crystal  space group  system  functional  remark  result
AuLaPd2  Pmma  -  PBEsol  -  bulk modulus 112 GPa
AgMo4Nb2Ti  C2/m  -  PET-OMat-S (machine-learned potential)  -  volume 17 Å³ per atom
La2SbSe  P4/mmm  neutral Se vacancy, 32-atom cell  r2SCAN  -  mean outward shift of the defect site's first shell of neighbours 0.102 Å; largest shift of a host atom 0.104 Å
CaP2Sn2  R-3m  -  rev-vdW-DF2  -  volume 25 Å³ per atom
NaGaTe2  C2/m  -  LDA  -  density of states within about 0.4 eV of the Fermi level 0.433 states/eV per atom
ZrPd2P2  P-3m1  -  vdW-DF2  -  density of states within about 0.4 eV of the Fermi level 0.566 states/eV per atom
Co3Ni2Ru2  R3m  (11-20) face, 6.4 Å film  PBEsol  -  calculated band gap 0.0 eV
barium nitride hydride (Ba2NH)  P-3m1  (11-20) face, 5.8 Å film  LDA  doubtful: it includes the strain energy of another functional's geometry  surface energy 0.8 J/m²
AgCoH6K2  P-3m1  (11-20) face, 11.2 Å film  PBEsol  -  surface energy 0.3 J/m²
O5SSn  C2/c  -  r2SCAN  -  formation energy -1.6 eV per atom
SSeTlY  P63mc  (11-20) face, 10.1 Å film  TM  -  ionization potential 4.3 eV
Cs2WClBr5  I4mm  neutral W-on-Br antisite (site 1 of 2), 36-atom cell, from the pure elements  r2SCAN+SOC  doubtful: it includes the strain energy of another functional's geometry  formation energy 6.8 eV
Al2AsP  Pca21  (100) face, 10.2 Å film  HSE06  -  surface energy 0.7 J/m²
AgAuInY  -  (110) thin film, about 10 Å thick, with Pd for the outermost Ag  vdW-DF-C09  -  work function 3.3 eV
Al5CrV3  Imm2  -  PBEsol+DMFT  -  largest lasting moment of a d shell in the paramagnet 1.131 μB; largest instantaneous moment of a d shell 2.323 μB; mass enhancement of the quasiparticles 1.691
ε-tricobalt nitride  -  -  optB88-vdW  -  density of states within about 0.4 eV of the Fermi level 1.327 states/eV per atom; spin polarisation near the Fermi level -43.94 %; largest spin moment on one atom 0.842 μB
γ-N3Nb4  I4/mmm  Ce(Nb) defect (4-fold site), 5% Ce  optB88-vdW  -  density of states within about 0.4 eV of the Fermi level 0.523 states/eV per atom
CdSiAs2  P-4m2  neutral Cd vacancy, 32-atom cell  PBEsol  -  density of states within about 0.4 eV of the Fermi level 0.266 states/eV per atom
Al5CoSc3  Amm2  neutral Sc(Al) defect (6-fold site), 36-atom cell, from the pure elements  PBEsol  -  formation energy 0.9 eV
IrSeTeZr6  P-62c  -  PET-OMat-S (machine-learned potential)  -  transverse speed of sound in a polycrystal 2.351 km/s; elastic Debye temperature 283.7 K
SrLa5Au6  Cmmm  -  MACE-MPA-0 (machine-learned potential)  -  volume 27 Å³ per atom
HfP4V6  P-6m2  -  MS0  doubtful: the average over energy may be far from the value at the Fermi level itself, and can even change the other way  density of states within about 0.4 eV of the Fermi level 0.748 states/eV per atom
Cu2PS4  I-42m  -  LDA  -  density of states within about 0.2 eV of the Fermi level 0.929 states/eV per atom
CmCl3  P63/m  (10-10) face, 6.4 Å film  HSE12  -  calculated band gap 5.9 eV